Calculated properties

We ran DFT (r2SCAN) on BaSrRhO4 [I4mm, no. 107] and found that its bulk modulus B is 128 GPa.
We ran DFT (r2SCAN) on RhPd2In3 [P4/mmm, no. 123] and found that its bulk modulus B is 144 GPa.
When Ba2PdO2F2 [I4/mmm] is calculated with DFT (r2SCAN), the bulk modulus B is 88.7 GPa.
When CaWON2 [P1, no. 1] is calculated with DFT (r2SCAN), the bulk modulus B is 147 GPa.
When MgTiSiO5 [P1] is calculated with DFT (r2SCAN), the bulk modulus B is 91.1 GPa.
We ran r2SCAN+rVV10 on Ag2HgSnTe2Se2 [C2, no. 5] and found that its bulk modulus B is 36.1 GPa.
When Sc3AsO7 [C2221] is calculated with DFT (r2SCAN), the bulk modulus B is 184 GPa.
When NaWO3 [Pm-3m] is calculated with r2SCAN+U, the bulk modulus B is 206 GPa.
When LiI [P6_3/mmc, no. 194] is calculated with r2SCAN+rVV10, the bulk modulus B is 23.0 GPa. Experiment gives LiI (Fm-3m) a bulk modulus of 16.83 GPa (Murnaghan equation fit, piston displacement).
We ran DFT (r2SCAN) on LaScGe2O7 [C2, no. 5] and found that its bulk modulus B is 115 GPa.
When CuAlSiSe4 [I-4, no. 82] is calculated with DFT (r2SCAN), the bulk modulus B is 45.1 GPa.
When Zr6C2N [P-31m, no. 162] is calculated with DFT (r2SCAN), the bulk modulus B is 131 GPa.
When GaTiVO6 [P4_2nm, no. 102] is calculated with DFT (r2SCAN), the bulk modulus B is 210 GPa.
We ran DFT (r2SCAN) on YbIrGe [Pnma, no. 62] and found that its bulk modulus B is 131 GPa.
When SnSiS3 [P21/c] is calculated with r2SCAN+rVV10, the bulk modulus B is 17.2 GPa.
When Ti4WBi2 [I4/mcm, no. 140] is calculated with DFT (r2SCAN), the bulk modulus B is 77.3 GPa.
We ran DFT (r2SCAN) on Pd6PtAg [Fm-3m, no. 225] and found that its bulk modulus B is 174 GPa.
We ran r2SCAN+rVV10 on Ba2ScAu3Sb4 [P-4m2, no. 115] and found that its bulk modulus B is 64.7 GPa.
When GeAs2Te4 [Pnma] is calculated with r2SCAN+rVV10, the bulk modulus B is 24.6 GPa.
When LiTbO2 [Pnma] is calculated with DFT (r2SCAN), the bulk modulus B is 127 GPa.
When YAgOS [Pcca, no. 54] is calculated with DFT (r2SCAN), the bulk modulus B is 80.9 GPa.
When Ba20Ta8O39 [C2, no. 5] is calculated with DFT (r2SCAN), the bulk modulus B is 94.7 GPa.
We ran DFT (r2SCAN) on Pr2SiO4(CN2) [P-1, no. 2] and found that its bulk modulus B is 87.5 GPa.
When Ta2CrFe [P4/mmm, no. 123] is calculated with DFT (r2SCAN), the bulk modulus B is 215 GPa.